Computed values

formula  symmetry  case  method  remark  result
monoclinic La4O4Sb3  C2  -  BLYP  -  density of states within about 0.4 eV of the Fermi energy 0.183 states/eV per atom
tetragonal BiGe5La8  I-4  neutral V_Ge center (site 1 of 2), 28-atom cell  TASK  -  density of states within about 0.4 eV of the Fermi energy 0.702 states/eV per atom
Heusler GeLiNi2  -  Zn_Ni center, 1 in 16  r²SCAN-L  -  density of states within about 0.4 eV of the Fermi energy 0.560 states/eV per atom
rhombohedral AgAuLaPd  R3m  neutral V_Pd center, 32-atom cell  r²SCAN+SOC  -  density of states within about 0.4 eV of the Fermi energy 0.408 states/eV per atom
tetragonal AuIn3Pd4  P4/mmm  -  PBEsol  -  density of states within about 0.4 eV of the Fermi energy 0.371 states/eV per atom
monoclinic BiCa2HfO6  C2/m  -  LDA  doubtful: the average over energy may be far from the value at the Fermi level itself, and can even change the other way  density of states within about 0.4 eV of the Fermi energy 0.215 states/eV per atom
hexagonal GaMgSc  P63/mmc  neutral Ga_Sc center, 36-atom cell  HSE12s  -  density of states within about 0.4 eV of the Fermi energy 0.308 states/eV per atom
Y5Al3C4  P4/mbm  -  PBEsol  -  density of states within about 0.4 eV of the Fermi energy 0.351 states/eV per atom
tetragonal ordered CaAu2In0.5Al1.5  P-4m2  neutral In_Au center (site 1 of 3), 30-atom cell  PBEsol  -  density of states within about 0.4 eV of the Fermi energy 0.406 states/eV per atom
monoclinic Cu3O4Ti  P2/m  -  PBEsol  doubtful: the moment doesn't fit the electron count, so bands are partly filled on this k-mesh  density of states within about 0.4 eV of the Fermi energy 0.292 states/eV per atom; spin polarisation in the vicinity of the Fermi level -27.67 %; highest spin magnetic moment among all atomic sites 0.515 μB
monoclinic CHf4N3  C2/m  neutral V_N center (site 1 of 4), 48-atom cell  HSE06  -  density of states within about 0.4 eV of the Fermi energy 0.234 states/eV per atom
Ca3In4Ge2  P31m  -  LDA  -  density of states within about 0.4 eV of the Fermi energy 0.377 states/eV per atom